DFT results

According to WC, ordered Cu₂ZnSn₀.₅Ge₀.₅Se₄ (Amm2, #38) (remark: doubtful: it includes the strain energy of another functional's geometry) has an enthalpy of mixing ΔH_mix from the I4̄2m end members Cu₂ZnSnSe₄ and Cu₂ZnGeSe₄ of 2.909 meV/atom.